Computed values

PbRb2Cl6 in Fm-3m by r2SCAN+rVV10 => D_calc 3.77 g/cm3, decomposition energy (negative if stable) -48 meV/atom, cohesive energy (E_coh) 3.04 eV/atom
PbSnTe2 in R-3m by HSE06 with spin-orbit coupling => energy gap E_g from HSE06 with spin-orbit interaction 0.07 eV, E_inv (HSE06, negative for inverted bands) 0.07 eV, topological gap (HSE06) 0.00 eV
Pt2KGe2 in I4/mmm by DFT (PBE) => volume 23.3 A^3/atom
Na2(BF4)(BH4) in P1 by r2SCAN meta-GGA => decomposition energy (negative if stable) 14 meV/atom